Calculated properties

DFT (PBEsol) run on a single Sn adatom on bare ZrN(100), unreacted with the surface (remark: the same calculation in r2SCAN+rVV10 missed its lab check; the program warned about an electronic state) finished: adatom binding energy E_b, free-atom reference (positive = bound) = 3.70 eV
rev-vdW-DF2 run on individual tantalum adatom on the surface of monolayer 1T-SnS2, including any reaction with the surface (remark: the same calculation in r2SCAN+rVV10 missed its lab check; it reacts with the surface, and a lower structure may well be missing) finished: adatom binding energy E_b, free-atom reference (positive = bound) = 7.52 eV
r2SCAN+rVV10 run on single Ru adatom on 4H-SiC(0001) with one H bonded to each top Si atom, including any reaction with the surface (remark: this method missed its lab check; it reacts with the surface, and a lower structure may well be missing) finished: adatom binding energy E_b, free-atom reference (positive = bound) = 3.64 eV
DFT (PBEsol) run on single Mn adatom on TiN(111) with 1 ML of F occupying the sites of the next N layer, unreacted with the surface (remark: the same calculation in r2SCAN+rVV10 missed its lab check; an idealized termination) finished: adatom binding energy E_b, free-atom reference (positive = bound) = 0.11 eV
rev-vdW-DF2 run on single Re adatom on 1L h-BN, unreacted with the surface (remark: the same calculation in r2SCAN+rVV10 missed its lab check) finished: adatom binding energy E_b, free-atom reference (positive = bound) = 0.19 eV
HSE06+D3(BJ)//r2SCAN+rVV10 run on isolated Nb adatom on clean β-Si3N4(0001), unreacted with the surface (remark: the same calculation in r2SCAN+rVV10 missed its lab check; rests on an intact structure that is metastable against reacting with the surface; the surface is metastable, as it has a lower form) finished: adatom binding energy E_b, free-atom reference (positive = bound) = 6.94 eV
DFT (PBEsol) run on single Bi atom adsorbed on Mo(110) precovered with a (2×1) half monolayer of O in threefold hollows, unreacted with the surface (remark: the same calculation in r2SCAN+rVV10 missed its lab check) finished: adatom binding energy E_b, free-atom reference (positive = bound) = 3.27 eV
DFT (PBEsol) run on isolated Fe atom on 2×1-reconstructed Si(100) with each dimer atom capped by one H, including any reaction with the surface (remark: the same calculation in r2SCAN+rVV10 missed its lab check; an atom lies within the surface; it reacts with the surface, and a lower structure may well be missing) finished: adatom binding energy E_b, free-atom reference (positive = bound) = 4.33 eV